First-principles data

With r²SCAN + SOC, we obtain for Rb6AtCl5 in C2/m a hole-band spin splitting of 0.00 meV, a coefficient α of the SOC-induced valence-band spin splitting of 0.00 eV Å, a SOC-induced conduction-band spin splitting of 0.00 meV and a spin-splitting parameter α of the conduction band of 0.00 eV Å.
Calculations on Ba$_2$Pt$_3$Sn$_4$Ge in P$\bar{4}$m2 with r2SCAN yield a CIE 1976 lightness of 79, an a* (CIELAB colour) of 0.00, a b* (CIELAB color) of 9 and a C* value in CIELAB color space of 9.
With r2SCAN, we obtain for NiRu$_3$Sb$_8$ in P2/m a Ni 3d PDOS at E$_F$ (states/eV/Ni atom) of 0.30, a Ru 4d PDOS at E$_F$ (states/eV/Ru atom) of 0.53, a Sb 5s PDOS at E$_F$ (states/eV/Sb atom) of 0.025 and a Sb 5p PDOS at E$_F$ (states/eV/Sb atom) of 0.13.
Calculations on CeEuB$_8$ in Cmmm with r2SCAN yield an electric field gradient V$_{zz}$ at Eu of 6.69 ×10²¹ V/m², a Eu quadrupolar asymmetry parameter η$_Q$ of 0.60, an absolute value of eQV_zz/h at the europium nucleus of 146 MHz and a position of the highest-frequency peak in the europium NQR spectrum of 41.3 MHz.
Calculations on MnCo5 in Cmmm with r2SCAN yield a d$_{NN}$(Co–Co) of 2.40 angstrom and a minimum manganese–cobalt bond distance d$_{min}$ of 2.45 angstrom.
With r2SCAN, we obtain for recoil-free γ-ray resonance absorption by osmium-189 in Pb$_2$CdOsO$_6$ in P2$_1$/c an isomer shift δ at the Os site referred to the iridium-189 source of -0.62 mm/s.
With r2SCAN, we obtain for YScSn in P4/nmm an unscreened Drude plasma energy of 2.21 eV, a smallest principal value of unscreened ħω_p of 2.02 eV, a lowest plasmon frequency of 13.57 eV, a solar absorptance α$_s$ (opaque) of 53 %, a visible light transmittance of a 10 nm film of 27 % and a width of the hyperbolic region of 0.00 eV.
Calculations on MgRhGa in I4mm with r2SCAN yield a shear modulus G of 52.8 GPa, a Young's modulus of 135 GPa, a Poisson's ratio σ of 0.28, a ρ$_{calc}$ of 7.13 g/cm^3, a bulk modulus B of 96.2 GPa and an A$_U$ of 1.6.